Simulation summary

When GaAlP2 (Cm, monoclinic) (-1.2% uniaxial strain along [010]) is calculated with r2SCAN, the directional harmonic mean hole mass ⟨1/m_h*⟩⁻¹ is 0.370 m₀, the strain energy per atom is 1.326 meV/atom and the applied uniaxial stress (σ > 0 for tension) is -1.740 GPa. We ran vdW-DF-C09 on TiPtS4 (P2/m, monoclinic) (remark: doubtful: the gap is so narrow that the bands may be inverted) and found that its electron effective mass is 0.36 m₀. When Ba2ZrTiO6 (Amm2, orthorhombic) (-3% biaxial strain in the (001) plane) is calculated with rev-vdW-DF2, the directional harmonic mean hole mass ⟨1/m_h*⟩⁻¹ is 1.429 m₀. When MgCdZn6S8 (P-42m, tetragonal) is calculated with PBE+D3(BJ) (remark: without LO-TO splitting), the highest Γ-point phonon frequency is 392 cm⁻¹.